Computed values

Calculations on a shorted capacitor of polar (Pca21) Hf0.5Zr0.5O2 (001) between Mo(110) electrodes (8 cation planes thick, ordered alloy, bcc Mo strained to fit the film, abrupt single-domain model, polarization counted from cubic fluorite, with 1/2 O removed and 1/2 N added for each outermost cation at its top interface) with LDA on r2SCAN+rVV10 geometries (remark: not checked against measurements; such voltages were far off in lab checks, mostly with the wrong sign) yield a built-in voltage (top electron barrier minus bottom, at zero displacement field) of -0.08 V.

With rev-vdW-DF2, we obtain for Ta(HF)NF₂* → TaNF₂* + HF* on the N-terminated ε-TaN(101̄1) surface (remark: freeing the products takes more than this barrier; a reactant or product has no intact minimum; further bonds break past the saddle) a Ta-F distance in the transition state (breaking bond) of 3.12 Å, a magnitude of the transition state's imaginary frequency (rigid slab) of 53 cm-1, a net Bader charge on the adsorbate in the transition state of -0.58 e and a zero-point correction to the forward barrier of -0.02 eV.

Calculations on the Si-O hydrolysis step in acidic wet etching of low-k OSG (modeled by the Si(CH₃)₂(OH)-OSiH₃ cluster) with aqueous H₃O⁺ (3 additional explicit H₂O, etchant at 1 mol L⁻¹, associative reaction path) with PBE0-D3(BJ)/SMD//B3LYP-D4 (remark: this method missed its lab check; probably too high, as the hydronium must stay beside the bond) yield a Gibbs energy barrier at 25 °C (largest rise from the reactants or any minimum reached first) of 103.3 kJ/mol and a log10 of the Eyring rate per bond in s⁻¹ (25 °C, 1 mol/L of etchant) of -5.3.

With HSE06 (relaxed in HSE06), we obtain for interstitial O in amorphous In-Ga-Zn oxide (In:Ga:Zn = 2:3:1) (at a site where it rests at charge 0 as a peroxide ion, with O bonded to In at 2.16 Å, In at 2.26 Å, and O bonded to In at 2.16 Å, In at 2.24 Å) (remark: a learned potential made the glass; not checked against measurements, and a related check on crystals missed; the RPA puts such levels lower in energy; one site in one model; the glass itself moved as HSE06 relaxed it) a transition level below conduction band (0/-2) of 1.44 eV.

Calculations on the reaction in water in which HF and H₃O⁺ jointly split the Ta–N bond of a TaO(OH)₂-NHTaO(OH)₂ cluster mimicking an oxidized tantalum nitride surface (extra explicit H2O: 3, etchant: 1 mol/L, preassociated, pathway: metal binds incoming ligand first) with r2SCAN-D4/SMD//B3LYP-D4 (remark: this method missed its lab check; the metal has fewer neighbors than in many solids, so may react far more easily than its film; the metal may hold too few waters; ωB97M-V's barriers on metals are below measured ones; forms with a further bridge, which can be much lower, were left out) yield a Gibbs energy barrier at 25 °C (largest rise from the reactants or any minimum reached first) of 51.3 kJ/mol and a log10 of the Eyring rate per bond in s⁻¹ (25 °C, 1 mol/L of preassociated etchant) of 3.8.

With ωB97M-V//ωB97X-D3(BJ), we obtain for the gas-phase dissociation IrCp(CO)(NH3)⁺ → IrCp(CO) + NH3⁺ (remark: not checked against measurements; a ground state's spin is unsure) a dissociation energy at 0 K of 5.63 eV.

With ωB97X-D3(BJ), we obtain for the reactant-complex minimum on the gas-phase potential energy surface for the silylation RhCl₃ + Si₂H₆ → Rh(SiH₃)Cl₂ + SiH₃Cl (singlet spin state) a Rh-Cl distance (bond that the reaction breaks) of 2.23 Å, a Rh-Cl Mayer bond order (bond that the reaction breaks) of 1.00, a Si-Si distance (bond that the reaction breaks) of 2.29 Å, a Si-Si Mayer bond order (bond that the reaction breaks) of 0.91, a Rh-Si distance (bond that the reaction forms) of 2.66 Å and a Rh-Si Mayer bond order (bond that the reaction forms) of 0.33.

With rev-vdW-DF2, we obtain for the reaction SiCH3* → CH3* + Si* on Si-terminated ZrSi2(021) (axes c < a < b) (remark: not checked against measurements) a reaction energy (each species adsorbed separately) of -0.20 eV.